First-principles data

MnGe2O5 [P-1], keeping the HgGe2O5 lattice by GGA-PBEsol (remark: doubtful) → hole mass (harmonic mean over directions) 7.080 m_e
Cs2KHTe2O8 [C2/m] by r²SCAN (remark: doubtful) → hole mass (harmonic mean over directions) 7.426 m_e
C5H4P2O3Se2 [P-1], P = 2 GPa by r²SCAN+D3(BJ) → hole mass (harmonic mean over directions) 1.611 m_e
Zn2PN3 [Cmce] by optPBE-vdW → hole mass (harmonic mean over directions) 1.223 m_e
C10H6Cl2N2S2 [P-1], P = 4 GPa by r²SCAN+D3(BJ) → hole mass (harmonic mean over directions) 3.217 m_e
C3H7NO2Te [P212121] by r²SCAN+D3(BJ) (remark: doubtful) → hole mass (harmonic mean over directions) 5.653 m_e
ordered Bi2S1.5Te1.5 [Cm], (0001) in-plane biaxial strain of +3% by DFT-LDA (remark: doubtful: the gap is so narrow that the bands may be inverted) → hole mass (harmonic mean over directions) 0.345 m_e
ordered Mg0.5Hg0.5Te [Pmn21], uniaxial [010] strain of +0.75% by rSCAN → hole mass (harmonic mean over directions) 0.444 m_e, energy relative to the unstrained cell 0.225 meV/atom, uniaxial stress, positive in tension 0.281 GPa
K2NiF4-type Ba2ZrO4, applied [001]–[100] shear of +3% by HSE (remark: doubtful) → hole mass (harmonic mean over directions) 1.492 m_e
Mg2SnO4 [C2/m], uniaxially strained by +1.5% along [100], zero transverse strain by r²SCAN → hole mass (harmonic mean over directions) 2.203 m_e, energy relative to the unstrained cell 1.387 meV/atom, uniaxial stress, positive in tension 3.088 GPa
ordered Mo0.75W0.25Te2 [Imm2], (010) in-plane biaxial strain of -0.75% by r²SCAN+rVV10 (remark: doubtful) → hole mass (harmonic mean over directions) 0.645 m_e
BeAs2 [C2/c], P = 4 GPa by revTPSS → hole mass (harmonic mean over directions) 0.174 m_e
In4TeSe2S [P3m1] by PBEsol+D3(BJ) (remark: doubtful: the gap is so narrow that the bands may be inverted) → hole mass (harmonic mean over directions) 0.172 m_e
Li2CN2 [I4/mmm], (001) in-plane biaxial strain of -0.5% by optB88-vdW → hole mass (harmonic mean over directions) 1.132 m_e, energy relative to the unstrained cell 0.125 meV/atom, mean in-plane stress, positive in tension -0.339 GPa
Lu2CCl2 [R-3m], at 1 GPa by PBEsol+D3(BJ) → hole mass (harmonic mean over directions) 0.863 m_e
ordered Si0.5Sn0.5 [I-4] by MS2 → hole mass (harmonic mean over directions) 0.166 m_e